The (100) face of Zr3CoGe2 in Pnma (10.6 Å thick film) was studied in DFT (PBEsol), where its workfunction equals 4.06 eV. Within OFR2, MgHf4In5 in P4/mmm is found to have a DOS within ~0.4 eV of EF of 0.550 states/eV per atom.